DFT results

HfO2 (No. 29), yttrium-nitrogen pair (Y_Hf–N_O), lowest formation energy configuration for each q / DFT-r2SCAN (remark: not checked against measurements) / relaxation volume ΔV_rel of the 0 charge state: 10.7 Å^3 / dE_f/dε for biaxial strain in the (001) plane, tension positive, q = 0: -157 meV/% / slope of defect formation energy vs. axial tensile strain, uniaxial stress in the [100] direction, q = 0: 32 meV/%